First-principles data

Al5Ni2Pt2Si3 (Fmm2) was studied in MACE-MPA-0 (machine-learned potential), where its transverse speed of sound in a polycrystal equals 2.715 km/s and its elastic Debye temperature equals 363.4 K.
Within PBEsol, Pd4PtTe (C2/m) is found to have a transverse speed of sound in a polycrystal of 1.622 km/s and an elastic Debye temperature of 218.9 K.
Ag3Ba2Ga6Hg (P-6m2) was studied in PBEsol, where its transverse speed of sound in a polycrystal equals 1.852 km/s and its elastic Debye temperature equals 222.3 K.
Within SevenNet-0 (machine-learned potential), Al4Mn8TaTi3 (Pm-3m) is found to have a transverse speed of sound in a polycrystal of 3.279 km/s and an elastic Debye temperature of 462.5 K.
AlGaIn2Se4 (P1) was studied in r2SCAN, where its transverse speed of sound in a polycrystal equals 1.478 km/s and its elastic Debye temperature equals 161.1 K.
Ni6Au2Sn7Pb5 (Pm) was studied in PET-OMat-S (machine-learned potential), where its transverse speed of sound in a polycrystal equals 1.607 km/s and its elastic Debye temperature equals 192.6 K.
Lu5S4ScSe4 (P1) was studied in MACE-MPA-0 (machine-learned potential), where its transverse speed of sound in a polycrystal equals 2.247 km/s and its elastic Debye temperature equals 257.4 K.
As3Fe2Ti2Zr2 (Amm2) was studied in PBEsol, where its transverse speed of sound in a polycrystal equals 3.264 km/s and its elastic Debye temperature equals 440.4 K.
AlCu2Ga2Sc (Cccm) was studied in PBEsol, where its transverse speed of sound in a polycrystal equals 3.297 km/s and its elastic Debye temperature equals 440.0 K.
Co2FeNiPd (P-1) was studied in PET-OMat-S (machine-learned potential), where its transverse speed of sound in a polycrystal equals 2.687 km/s and its elastic Debye temperature equals 390.7 K.
Ba2SrMg3O6 (C2) was studied in SevenNet-0 (machine-learned potential), where its transverse speed of sound in a polycrystal equals 2.938 km/s and its elastic Debye temperature equals 379.3 K.
CoFe4Ga2 (R-3m) was studied in PBEsol, where its transverse speed of sound in a polycrystal equals 3.096 km/s and its elastic Debye temperature equals 456.5 K.